First-principles data

| Crystal | Space group | System | Functional | Remark | Result |
|---|---|---|---|---|---|
| CdSiF6 | R-3 | - | BEEF-vdW | doubtful | hole conductivity effective mass (directional harmonic mean) 3.343 m_0 |
| LuInPbCl6 | P312 | - | r²SCAN | doubtful | hole conductivity effective mass (directional harmonic mean) 1.965 m_0 |
| AuRhGeS4 | Imma | - | r²SCAN | - | hole conductivity effective mass (directional harmonic mean) 0.594 m_0; median energy of optical transitions 3.254 eV |
| ZrSnS2Se2 | P3m1 | -2.4% biaxial strain in the (0001) plane | GLLB-SC | - | hole conductivity effective mass (directional harmonic mean) 0.363 m_0 |
| alpha-zinc pyrovanadate | - | - | r²SCAN | - | hole conductivity effective mass (directional harmonic mean) 2.112 m_0 |
| Li5RuO4 | C2/m | - | TM | - | hole conductivity effective mass (directional harmonic mean) 2.451 m_0; maximum site-projected spin moment 2.181 μ_B |
| GaSeBr7 | Pc | +2% uniaxial strain along [100], other dimensions held | rev-vdW-DF2 | doubtful | hole conductivity effective mass (directional harmonic mean) 3.294 m_0 |
| CdHg2Zn2S5 | C2221 | - | r²SCAN | - | hole conductivity effective mass (directional harmonic mean) 0.297 m_0 |
| AgHF2 | P63/mmc | +2.4% biaxial strain in the (0001) plane | GLLB-SC | doubtful: the differences between the cells may be largely numerical noise or rounding | hole conductivity effective mass (directional harmonic mean) 3.772 m_0 |
| K3InH2F4 | C2/m | - | r²SCAN+rVV10 | - | hole conductivity effective mass (directional harmonic mean) 2.382 m_0 |
| CsScSe2 | C2/c | - | SOGGA | - | hole conductivity effective mass (directional harmonic mean) 1.302 m_0 |
| C12H12N2Te2 | P-1 | at 8 GPa | TASK | - | hole conductivity effective mass (directional harmonic mean) 0.750 m_0 |
| ThTeF2 | Pmmn | - | GGA-PBEsol | doubtful | hole conductivity effective mass (directional harmonic mean) 0.472 m_0 |
| CH7N7O4 | Pc | +3.6% biaxial strain in the (001) plane, other dimensions held | DFT-LDA | doubtful | hole conductivity effective mass (directional harmonic mean) 5.657 m_0 |
| Cs3SO4H | P-43m | on the lattice of Cs3SO4F | r²SCAN | - | hole conductivity effective mass (directional harmonic mean) 0.558 m_0; Voigt–Reuss–Hill shear modulus 11.88 GPa; Hill-averaged Young's modulus 30.72 GPa; stiffness matrix element C11 42.38 GPa; stiffness matrix element C12 15.85 GPa |
| C2H10N2OTe3W | P21/c | - | rVV10 | doubtful | hole conductivity effective mass (directional harmonic mean) 1.540 m_0 |